{"formula": "Y6Zr3NbSn6", "sg": "P312", "xc": "DFT (r2SCAN)", "K_0 [GPa]": 84}